DFT results

Crystal & Space group & Theory & Calculated band-gap energy (incl. SOC) [eV] \\
\hline
La$_6$Sn$_2$Zn & No. 189 & DFT (r2SCAN) & 0.00 \\
La3SnS6 & Cmc21 & hybrid DFT (HSE06) & 0.00 \\
I$_{12}$Mg$_5$Mn & No. 12 & r²SCAN+U+rVV10 & 3.29 \\
Au$_2$CsKTe$_2$ & No. 164 & r²SCAN+rVV10 & 0.00 \\
CmTeF & No. 129 & DFT (r2SCAN) & 0.77 \\
FeSn$_4$ & No. 139 & DFT (r2SCAN) & 0.00 \\
Ga$_3$Pt$_4$SnY$_2$ & No. 115 & DFT (r2SCAN) & 0.00 \\
Hf$_2$LaN$_3$ & No. 164 & DFT (r2SCAN) & 0.00 \\
TiIrPdZn & I-4m2 & DFT (r2SCAN) & 0.00 \\
CrIr$_2$Zn & No. 123 & DFT (r2SCAN) & 0.00 \\
Ba$_4$O$_{15}$Sn$_5$Sr & No. 166 & DFT (r2SCAN) & 1.68 \\
In$_2$PPt$_8$ & No. 123 & DFT (r2SCAN) & 0.00 \\
Pd6AgAu5 & P2/m & DFT (r2SCAN) & 0.00 \\
K$_4$SbSe$_8$Y$_3$ & No. 166 & r²SCAN+rVV10 & 2.15 \\
AuS$_2$Sb$_2$ & No. 11 & hybrid DFT (HSE06) & 0.00 \\
K2MnUTe4 & P2/m & r²SCAN+rVV10 & 0.00 \\
Ag$_4$Au$_4$Te & No. 139 & DFT (r2SCAN) & 0.00 \\
LaY2Te3 & Immm & r²SCAN+rVV10 & 0.00 \\
Hf$_2$In$_3$Ir$_2$Ti & No. 38 & DFT (r2SCAN) & 0.00 \\
BaFePu2N4 & Cmcm & DFT (r2SCAN) & 0.00 \\
GeRh$_5$Sn$_2$ & No. 55 & DFT (r2SCAN) & 0.00 \\
Sr3Cu4Sn4 & I-43m & DFT (r2SCAN) & 0.00 \\
Ni$_3$S$_{16}$Ta$_4$ & No. 12 & r²SCAN+rVV10 & 0.00 \\
Ga$_2$IrRuY & No. 119 & DFT (r2SCAN) & 0.00 \\